Formula; Space group; Case; Theory; Result
Ag3Al; Pm-3m; -; SCAN; "average DOS within approximately ±0.2 eV of the Fermi level 0.283 states/eV per atom; mean Fermi velocity ⟨v_F⟩ 12.31 10⁵ m/s"
Au₂In₂SnSb; P4̄m2; -; GGA-PBEsol; "average DOS within approximately ±0.2 eV of the Fermi level 0.399 states/eV per atom; Drude plasma energy ħω_p averaged over directions 6.011 eV; in-plane Drude plasma frequency 5.989 eV; ħω_p,c 6.054 eV; product of resistivity and electron mean free path, averaged over directions 13.22 10⁻¹⁶ Ω m²; in-plane ρλ product 13.30 10⁻¹⁶ Ω m²"
Ba₂CoAuN; P4/mmm; at 3 GPa; GGA-PBEsol; average DOS within approximately ±0.2 eV of the Fermi level 0.434 states/eV per atom
NbCo₂Cu; Fm3̄m; on the lattice of NbCo2Al; r2SCAN meta-GGA; "average DOS within approximately ±0.2 eV of the Fermi level 1.184 states/eV per atom; mean Fermi velocity ⟨v_F⟩ 2.375 10⁵ m/s; spin polarization near the Fermi level -38.13 %; maximum local spin moment 1.353 Bohr magnetons"